* Cs$_{2}$PbF$_{2}$Cl$_{2}$(100) (space group I4/mmm), 4.9 Å film: r²SCAN+SOC electron affinity (EA) 1.58 eV
* zinc-blende ZnS (space group F-43m), Ag substituting for Zn, 1 in 27: DD-RSH-CAM (remark: doubtful) total spin moment m$_{s}$ of the cell 1 Bohr magnetons
* Cd$_{2}$Si$_{2}$PAs$_{3}$ (space group C2): DFT (PBEsol) cell volume per atom 23.0 Å³/atom
* Ge3C2 (space group I-4m2), neutral Ge vacancy (site 1 of 4), 50-atom cell, Ge-rich: DFT (PBEsol) E$_{f}$ 4.24 eV